N_O in amorphous In-Ga-Zn-O (In:Ga:Zn = 1:2:1), parent site O, CN = 3: Ga (1.86 Å), In (2.06 Å), In (2.16 Å) by r2SCAN meta-GGA (remark: a learned potential made the glass; not checked against measurements, and a related check on crystals missed; one site in one model; may include the glass's own relaxation) -> E(+/−) - E$_{VBM}$ 0.88 eV
CdAu$_3$ [Pm$\bar{3}$m] by DFT (PBEsol) -> unit cell dimension a 4.120 Å
bond scission of adsorbed CHCCCH$_2$CHC that gives CHCCCHCHC* and H* on rhodium (211) by RPBE//rev-vdW-DF2 (remark: not checked against measurements) -> reaction energy relative to isolated adsorbed species, without coadsorbate interactions 0.02 eV
loss of I⁻ from SnOI$_2$ on gas-phase electron attachment to leave neutral SnOI by B2GP-PLYP-D3(BJ)//ωB97X-D3(BJ) (remark: not checked against measurements) -> thermodynamic threshold energy at 0 K -0.90 eV
AlY$_2$Ge$_3$ [Pnma], c > a > b by r2SCAN meta-GGA -> unit cell dimension a 6.803 Å, b lattice parameter 4.208 Å, c-axis length 17.702 Å
the gas-phase reaction CH2CHCHCCH2 → CH2CHCHCCH + H by PBE0-D3(BJ) -> reaction enthalpy Δ$_r$H at T = 298 K 341.5 kJ mol⁻¹, ΔS at 298 K and 1 bar 118 J/(mol K)
CH$_3$CCH$_2$_ads → CH$_3$CCH_ads + H_ads on silicon-terminated TiSi$_2$(111) with the C54 structure by rev-vdW-DF2 -> stretched C-H bond length in the TS geometry (bond breaking) 1.50 Å, magnitude of the TS imaginary frequency with the slab atoms held fixed 725 1/cm, net Bader charge of the adsorbate at the transition state -1.80 e, ZPE correction to the forward barrier -0.14 eV
molybdenum (Mo) [Im$\bar{3}$m], Mo-site Ta impurity at the screw dislocation (b = 1/2⟨111⟩), Burgers vector b = 1/2⟨111⟩, ξ = ⟨111⟩, linear defect density of 1 per 8.1 Å by DFT (PBEsol) -> d$_{NN}$(Ta) in the bulk 2.73 Å, Löwdin charge of Ta in the bulk 0.04 e
underdense amorphous InGaZnO$_4$ of density 5.24 g/cm³, In atom (bonded to 5 O; to 6 O without the defect; 2.66 Å from the defect) at an O vacancy (charge +2; the missing O was bonded to 2 In and 2 Zn; nearest metals In at 2.4 Å, Zn at 2.4 Å, Zn at 2.5 Å, In at 2.7 Å and Ga at 3.4 Å) by LAK on r²SCAN geometries (remark: such values missed their lab check, which had only other elements; a learned potential made the glass) -> indium-115 quadrupolar coupling C_Q 285 MHz
F$_2$ on the fully Si–OH terminated 4H-SiC(0001) surface, coverage 1.02 per nm², reacted: split into F (on Si) and HF (with H from the surface, unbound), 1 F-F bond opened by rev-vdW-DF2//r²SCAN+rVV10 (remark: not checked against measurements; an idealized termination; other products may be lower) -> reactive adsorption energy relative to the gas-phase molecule (negative = exothermic) -3.87 eV
an O vacancy near the interface of HfO2/SiO2 on Si(001), 0.1 Å into the amorphous SiO2 from interface 1, the upper (001) face of Si against SiO2, at a site bonded to 2 Si by HSE06 hybrid DFT (remark: one site in one model; one charge is only metastable; this method missed its lab check) -> (0/-2) charge transition level above the Si VBM 2.32 eV, depth of the (0/-2) transition level below the Si conduction band edge -1.19 eV, 0/-2 CTL referenced to the VBM of amorphous SiO$_2$ 6.26 eV, (0/-2) charge transition level below the CBM of amorphous SiO$_2$ 1.21 eV, 0/-2 CTL referenced to the VBM of amorphous HfO$_2$ 5.51 eV, (0/-2) charge transition level below the CBM of amorphous HfO$_2$ 0.04 eV
SiBr3CH3 adsorbed on W(110) by rev-vdW-DF2 -> ΔE$_{ZPE}$ upon adsorption -0.01 eV, q$_{Bader}$(ads) -0.14 e, work function change upon adsorption at one adsorbate per 1.14 nm² -1.51 eV, wavenumber of the stiffest harmonic adsorbate mode 3036 1/cm